Computed values

With r2SCAN+rVV10, we obtain for trigonal TiSTe in P-3m1 (-1.5% equibiaxial strain in (0001)) a min. optical phonon freq. at Γ (imag. as negative) of 32.93 cm⁻¹.